| compound | space group | system | functional | remark | result |
|---|---|---|---|---|---|
| Ag5Cu3 | I4mm | - | DFT (r2SCAN) | - | density of states within about 0.2 eV of the Fermi level 0.248 states/eV per atom |
| V3PtB4 | Pmmm | -1.5% biaxial strain in the (001) plane | DFT (PBEsol) | - | density of states within about 0.2 eV of the Fermi level 0.808 states/eV per atom; energy relative to the unstrained cell 5.182 meV/atom; mean in-plane stress, positive in tension -5.585 GPa |
| ZnSe | P6_3/mmc, no. 194 | - | LDA+SOC | - | density of states within about 0.2 eV of the Fermi level 0.170 states/eV per atom; mean Fermi velocity 3.449 10⁵ m/s |
| SrVB4 | P6/mmm, no. 191 | on the lattice of SrTiB4 | TPSS | - | density of states within about 0.2 eV of the Fermi level 0.403 states/eV per atom |
| Y3SiN | Cmcm, no. 63 | - | TM | - | density of states within about 0.2 eV of the Fermi level 0.892 states/eV per atom |
| Mo3CoNi2Si3 | P3m1, no. 156 | - | DFT (PBEsol) | doubtful | density of states within about 0.2 eV of the Fermi level 0.661 states/eV per atom |
| MoSe2 | P4_2/mnm, no. 136 | - | PBEsol+SOC | - | density of states within about 0.2 eV of the Fermi level 0.732 states/eV per atom |
| Ru2Si | P6_3/mmc, no. 194 | - | DFT (r2SCAN) | - | density of states within about 0.2 eV of the Fermi level 1.273 states/eV per atom |
| U2Ta | P6/mmm, no. 191 | - | vdW-DF-cx | - | density of states within about 0.2 eV of the Fermi level 1.480 states/eV per atom; mean Fermi velocity 2.125 10⁵ m/s |
| Sc5Al | P-62m, no. 189 | - | OFR2 | - | density of states within about 0.2 eV of the Fermi level 1.660 states/eV per atom |
| layered perovskite Sr2MoO4 | I4/mmm | - | v2-sregTM | - | density of states within about 0.2 eV of the Fermi level 0.360 states/eV per atom |
| TaIr3 | I4/mmm, no. 139 | - | DFT (r2SCAN) | - | density of states within about 0.2 eV of the Fermi level 0.513 states/eV per atom; shear modulus (Hill average) 209.8 GPa; Young's modulus (Hill average) 523.6 GPa; energy relative to the Pm-3m structure 78.95 meV/atom; Poisson's ratio (Hill average) 0.247; longitudinal speed of sound in a polycrystal 5.436 km/s |
| CuAuSn8 | C222 | -0.8% biaxial strain in the (010) plane | DFT (r2SCAN) | doubtful | density of states within about 0.2 eV of the Fermi level 0.408 states/eV per atom |
| AgNi2VS4 | P-42m | - | N12 | - | density of states within about 0.2 eV of the Fermi level 0.824 states/eV per atom; spin polarisation near the Fermi level -48.06 %; largest spin moment on one atom 0.510 μB |
| ScWF6 | Fm-3m | - | mBEEF | - | density of states within about 0.2 eV of the Fermi level 1.498 states/eV per atom |
| VPtSSe3 | P3m1, no. 156 | on the lattice of TaPtSSe3 | DFT (PBEsol) | - | density of states within about 0.2 eV of the Fermi level 0.452 states/eV per atom; spin polarisation near the Fermi level 68.31 %; largest spin moment on one atom 1.556 μB |